| formula | symmetry | system | theory | remark | ⁶⁹Ga isotropic hyperfine coupling [MHz] | axial hyperfine coupling constant b of ⁶⁹Ga (with A∥ = a + 2b) [MHz] |
|---|---|---|---|---|---|---|
| hexagonal gallium nitride | - | point defect Ga$_{\mathrm{N}}$, charge +1, spin 3/2, about C3v symmetry, nucleus: Ga with 3 N at 1.92 Å and 1 Ga at 2.33 Å, 2.33 Å from the atom with the most spin, mean of 3 alike | PBEsol on HSE06 geometries | the isotropic part lacks core polarization | 117 | 23.4 |
| β-gallium oxide | C2/m | nearest-neighbor N$_{\mathrm{O}}$–V$_{\mathrm{O}}$ pair, charge +2, spin 1/2, on the O site with 4 Ga at a mean 2.01 Å and the O site with 3 Ga at a mean 1.87 Å, about C1 symmetry, nucleus: Ga with 6 O at 1.92 to 2.09 Å, 3.43 Å from the atom with the most spin | HSE | the isotropic part lacks core polarization | -6.12 | 0.38 |